Calculated properties

formula  method  remark  adatom adsorption energy E_ads (gas-phase atom as zero, negative if bound) [eV]
Co monomer on Ru(0001) with a quarter of the first-layer atoms replaced by Al  r²SCAN+rVV10  this method missed its lab check on metal adatoms; the slab's magnetism may be an artefact; the added element's arrangement is assumed  -3.963
single W adatom on W(110) with 25% of the surface-layer atoms replaced by Mg  r²SCAN+rVV10  this method missed its lab check on metal adatoms; the added element's arrangement is assumed  -7.087
single Cu adatom on clean NiSi(010) (Pnma setting with b as the shortest axis)  rev-vdW-DF2  the same calculation in r2SCAN+rVV10 missed its lab check on metal adatoms; the adatom is metastable, as it's lower once it enters or rearranges the surface; the thin slab distorts; the surface is metastable, as it has a lower form  -3.694
single Cu adatom on monolayer MoS2 under 1.5% of biaxial tension  r²SCAN+rVV10  this method missed its lab check on metal adatoms  -1.871
a single Si adatom on bare β-Si3N4(0001)  GGA-PBEsol  not checked against measurements; the adatom is metastable, as it's lower once it enters or rearranges the surface; the surface is metastable, as it has a lower form  -5.076
single Mo atom adsorbed on the Cu(100) surface at a biaxial tensile strain of 3%  r²SCAN+rVV10  this method missed its lab check on metal adatoms  -2.707
single Ta atom adsorbed on Ir(111)  GGA-PBEsol  the same calculation in r2SCAN+rVV10 missed its lab check on metal adatoms  -8.807
a single Ru adatom on Rh(111) with a quarter monolayer of C  r²SCAN+rVV10  this method missed its lab check on metal adatoms; the adatom is metastable, as it's lower once it enters or rearranges the surface; the slab's magnetism may be an artefact; the added element's arrangement is assumed  -7.117
isolated Al adatom on Al(110)  GGA-PBEsol  the same calculation in r2SCAN+rVV10 missed its lab check on metal adatoms  -3.800
W monomer on Mo(110) with a quarter of the first-layer atoms replaced by Ni  r²SCAN+rVV10  this method missed its lab check on metal adatoms; the program warned about an electronic state; the added element's arrangement is assumed  -6.756
single Co adatom on clean AlN(10-10)  GGA-PBEsol  the same calculation in r2SCAN+rVV10 missed its lab check on metal adatoms; functionals disagree on its spin  -3.312
single adsorbed germanium atom on bare (0001)-oriented theta-TaN terminated by its tantalum plane  r²SCAN+rVV10  not checked against measurements; the program warned about an electronic state; the slab's magnetism may be an artefact  -5.225
single Co atom adsorbed on Si(111) with a monolayer of H (one atop each top-layer Si atom)  GGA-PBEsol  the same calculation in r2SCAN+rVV10 missed its lab check on metal adatoms; the adatom is metastable, as it's lower once it enters or rearranges the surface; it lies within the top layers, so is no ordinary adatom  -4.463
single Co atom adsorbed on the Ta(110) surface at a biaxial tensile strain of 3%  RPBE  the same calculation in r2SCAN+rVV10 missed its lab check on metal adatoms; functionals disagree on its spin  -4.344
single Ta adatom on clean TiN(100)  rev-vdW-DF2  the same calculation in r2SCAN+rVV10 missed its lab check on metal adatoms; the program warned about an electronic state  -4.366
single Al atom adsorbed on Ti(0001)  GGA-PBEsol  the same calculation in r2SCAN+rVV10 missed its lab check on metal adatoms; the program warned about an electronic state  -3.920
isolated Mo adatom on a 1T-SnS2 monolayer  HSE06+D3(BJ)//r²SCAN+rVV10  the same calculation in r2SCAN+rVV10 missed its lab check on metal adatoms; functionals disagree on its spin  -3.769
single Mg atom adsorbed on the bare (001) surface of W2N in the tetragonal β-Mo2N structure  RPBE  the same calculation in r2SCAN+rVV10 missed its lab check on metal adatoms; the surface is metastable, as it has a lower form  -1.431
single Mo adatom on one layer of pseudomorphic Ag on Pt(111)  RPBE  the same calculation in r2SCAN+rVV10 missed its lab check on metal adatoms; the added element's arrangement is assumed  -1.631
single W atom adsorbed on Pd(111)  r²SCAN+rVV10  this method missed its lab check on metal adatoms; the slab's magnetism may be an artefact  -5.214
a single Cu adatom on monolayer MoTe2  HSE06+D3(BJ)//r²SCAN+rVV10  the same calculation in r2SCAN+rVV10 missed its lab check on metal adatoms  -1.614
Pt/β-Mo2N(001) (single adatom, clean surface)  rev-vdW-DF2  the same calculation in r2SCAN+rVV10 missed its lab check on metal adatoms  -6.109
single In adatom on clean InAs(110)  r²SCAN+rVV10  this method missed its lab check on metal adatoms  -2.036